First-principles data

a-InGaZnO$_4$ obtained at a quenching rate of 270 K ps⁻¹, O atom (neighbours Zn at 1.98 Å (which has 4 O), Zn at 1.99 Å (5 O), In at 2.04 Å (4 O), Zn at 2.18 Å (4 O); 3.21 Å from the defect) at an O vacancy (charge +2; the missing O was bonded to 2 In and 1 Ga; nearest metals Ga at 1.9 Å, In at 2.4 Å, In at 2.6 Å, Ga at 3.5 Å and Ga at 3.5 Å), 1 eV smearing, energy calibration from the experimental ZnO peak position by LAK with a full core hole on r²SCAN geometries (remark: such values missed their lab check; a learned potential made the glass) → O K-edge NEXAFS peak position (5th of 5) 544.4 eV
w-AlN:In with In at 8.33% of cation sites, (0001) epitaxial film, biaxial strain of +3%, alloy modelled by one Al$_{44}$In$_4$N$_{48}$ SQS, spatially uniform P reversal passing through hexagonal BN-like layers by DFT (LDA) (remark: the same calculation in r2SCAN+rVV10 missed its lab check; real films switch at far lower fields) → intrinsic E$_c$ from the steepest slope of the path (forward) 24.6 MV/cm, backward intrinsic coercive field (maximum-slope estimate from the switching path) 24.5 MV/cm
aluminum adsorption system on fcc iridium (111) with one adsorbed atom per cell, in-plane cell area 102 Å² by PBEsol + Boltzmann transport (remark: the same calculation in r2SCAN missed its lab check) → drift-momentum loss fraction 1 − p on electron scattering (specular = 0) 0.685, thickness-normalised excess resistivity Δρ·d for one surface of a thick film 4.03 μΩ cm nm, diffuse scattering cross section per defect 15.3 Å², Δ(ρt)/n$_d$ with n$_d$ in nm⁻² (clean surface as reference) 0.90 μΩ cm nm
strained Si$_{0.75}$Ge$_{0.25}$(001)-(2×1):H, lattice-matched in plane to Si (strain −1.0%), reaction SiH2(g) + H* → SiH3* (insertion in a surface bond) at a surface Si atom, A = 2.36 nm² per surface cell by ωB97M-V//r²SCAN+rVV10 (remark: not checked against measurements; a structure isn't fully relaxed; one random arrangement of the alloy) → ΔE$_{rxn}$ from the separated reactants to the product -2.68 eV
cyclo-CH$_2$CH$_2$CH$_2$CHCH_ads at the Al/Sc-terminated Al$_3$Sc(111) surface by rev-vdW-DF2 → adsorption-induced change in zero-point energy 0 eV, q$_{ads}$ (Bader) -1.42 e, ΔWF on adsorption, 1.16 nm² per adsorbate -0.48 eV, ω$_{max}$ of the adsorbate (harmonic) 2993 1/cm
baddeleyite-type HfO$_2$, H–H complex (H$_{i}$–H$_{i}$), charge -1, spin 1/2, about Ci symmetry, nucleus: Hf with 2 H at 2.05 to 2.49 Å and 7 O at 2.07 to 2.28 Å, 2.05 Å from the atom with the most spin, mean of 2 alike by DD-PBE0 on HSE06 geometries (remark: this charge is never the stable one) → net spin within the atom's Voronoi cell 0.131 electrons
initially bare Ru(0001), after adsorbing 7.9 N per nm², reaction NH3(g) → N(surface) + 3/2 H2(g), 0.76 nm² cell by RPBE//r²SCAN+rVV10 (remark: r2SCAN+rVV10 missed its lab check) → coverage-averaged reaction energy, 0 → this coverage 0.59 eV
Pca2_1 HfO$_2$ (100) slab in vacuum (6 cation layers), polar c direction, nothing adsorbed, each 51 Å² 1×2 cell with 1 O vacancy and 2 Y in place of Hf, Y in the top cation plane by one-shot HSE06 on r²SCAN+rVV10 orbitals and geometries (remark: the same calculation in r2SCAN+rVV10 missed its lab check; the doped film is only metastable; the doped film is only metastable with the dopants in the middle) → energy of segregation from the film centre (negative if exothermic) -0.520 eV per Y
EtOH adsorbed on a free monolayer of WSe2, molecular adsorption, coverage 0.66 nm⁻² by r²SCAN+rVV10 → nearest nonbonded approach of adsorbate H to surface Se 3.05 Å
gaseous MnMe(CO)2, name: dicarbonyl(methyl)manganese by ωB97M-V//ωB97X-D3(BJ) (remark: not checked against measurements; spin-contaminated) → E(neutral) − E(anion) with both at the neutral equilibrium geometry 0.82 eV, adiabatic EA 1.20 eV, anion vertical detachment energy 1.69 eV
P42/nmc-phase ZrO$_2$ whose cation sites are 6.25% Al and whose O sites are 1.56% vacant, the vacancies compensating the dopant, film constrained in plane to the (111) net of the polar phase, biaxially strained by -3%, own lowest-energy orientation, alloy modeled by one Zr$_{30}$Al$_2$O$_{63}$ SQS by r²SCAN+rVV10 (remark: not checked against measurements) → smallest pseudocubic lattice constant 5.052 Å, b$_{pc}$ (a$_{pc}$ ≤ b$_{pc}$ ≤ c$_{pc}$) 5.061 Å, longest cell edge in the pseudocubic setting 5.225 Å
reactant complex of the gas-phase abstraction Nb((CH3)3CN)(N(CH3)2)3 + H → Nb(CH3C(CH2)(CH3)N)(N(CH3)2)3 + H2, 2S+1 = 2 by PW6B95-D3(BJ)//ωB97X-D3(BJ) (remark: not checked against measurements) → ΔH(298 K) relative to separated reactants -42.9 kJ mol⁻¹